Calculated properties

crystal; symmetry; system; theory; remark; result
LiTlCl4 (lithium thallium chloride); #12; nanosheet, 1 layer; optB86b-vdW; -; E_vac − E_VBM 8.18 eV
Ga5Al3As4Sb4; #8; neutral V_As defect (site 2 of 4), 32-atom cell; SG4; -; computed HOMO-LUMO energy gap ΔEHL 0.000 eV
MnFe4Ni intermetallic; #2; neutral V_Fe defect (next to 9 Fe, 1 Mn and 2 Ni), 36-atom cell, from the pure elements; DFT (PBEsol); doubtful; E_f 2.34 eV
SrIrCuZn intermetallic; #160; neutral Ir_Zn defect, 32-atom cell, from the pure elements; r2SCAN+SOC; doubtful: it includes the strain energy of another functional's geometry; E_f 0.09 eV
ZrMnPt2 intermetallic; #119; (100) surface plane, 3.9 Å film; hybrid DFT (HSE06); -; "near-Fermi-level density of states (DOS, window half-width ≈ 0.2 eV) 0.240 states/eV per atom; spin polarization near the Fermi level -1.30 %; largest atomic spin magnetic moment 4.569 μ_B"
PtCoO2; R-3m; Si substituting for Co, 1 in 7; DFT (PBEsol); -; near-Fermi-level density of states (DOS, window half-width ≈ 0.4 eV) 0.413 states/eV per atom
monoclinic Pt3Si; -; Au_Pt defect (site 1 of 3), 1 in 24; hybrid DFT (HSE06); -; near-Fermi-level density of states (DOS, window half-width ≈ 0.4 eV) 0.205 states/eV per atom
AgCu5 intermetallic; #38; (110) surface plane, 5.5 Å film; DFT (PBEsol); -; workfunction 4.60 eV
double perovskite Ba2CaTeO6; -; (110) surface plane, 11.8 Å film; DFT (PBEsol); -; electron affinity 2.85 eV
LaPtAlSi2 (lanthanum platinum aluminum silicide); #107; (100) surface plane, 6.5 Å film; HISS; -; computed Eg 0.00 eV
TaMoS3Se; P3m1; neutral Mo-on-S antisite (site 3 of 6), 36-atom cell; rVV10; -; near-Fermi-level density of states (DOS, window half-width ≈ 0.4 eV) 0.438 states/eV per atom
La2GaTe (lanthanum gallium telluride); #166; (11-20) surface plane, 8.6 Å film; DFT (PBEsol); -; surface energy σ 0.92 J/m^2